First-principles data

[harmonic transition-state theory on optB88-vdW//rev-vdW-DF2] the reaction Ti(Cp)* → Ti(cyclo[CCHCHCHCH])* + H* on Si/Ti-terminated C54-TiSi2(131) (axes a < b < c) (remark: the same calculation in rev-vdW-DF2 missed its lab check on barriers): log10 of the forward rate constant in s⁻¹ (200 °C) = 3.8, log10 of the forward rate constant in s⁻¹ (300 °C) = 5.4, log10 of the forward rate constant in s⁻¹ (400 °C) = 6.5, log10 of the backward rate constant in s⁻¹ (300 °C, per site at unit coverages) = 8.5
[RPBE//rev-vdW-DF2] reaction Al(CH₃)F₂* → AlF₂* + CH₃* on Al-terminated γ-TiAl(110) (remark: only an estimate, as no saddle converged): activation barrier from the adsorbed reactant = 0.85 eV, energy of the transition state relative to the gas-phase reactant = -0.44 eV
[LDA] ZrO₂ (polar orthorhombic Pca2₁) doped with Zn on 3.12% of the cation sublattice and charge-balanced by vacancies on 1.56% of O sites, (111) film at -2% biaxial strain, one quasi-random Zr31ZnO63 cell, single domain, axis 1 the long one and 3 along the polarization as counted from fluorite (remark: not checked against measurements): elastic constant C11 = 413 GPa, elastic constant C22 = 383 GPa, elastic constant C33 = 357 GPa, elastic constant C23 = 132 GPa, elastic constant C13 = 141 GPa, elastic constant C12 = 179 GPa
[HSE06 on r²SCAN+rVV10 geometries] ZrO₂ (polar orthorhombic Pca2₁) doped with Gd on 6.25% of the cation sublattice and charge-balanced by vacancies on 1.56% of O sites, (001) film at +1% biaxial strain, one quasi-random Zr30Gd2O63 cell, uniform polarization reversal through the tetragonal structure (remark: 4f levels left out): calculated band gap (at the transition state) = 5.28 eV